crystal; system; theory; remark; net adsorbate charge (Bader partitioning of the electron density) [e]; adsorption-induced work function change [eV]; highest-frequency harmonic mode of the adsorbate [cm-1]
HCOOH adsorbed on Rh(211) precovered with 1.7 (Cp) per nm²; 1.78 nm² cell; rev-vdW-DF2; the search may have missed a lower arrangement of the layer; -0.06; -0.18; 2989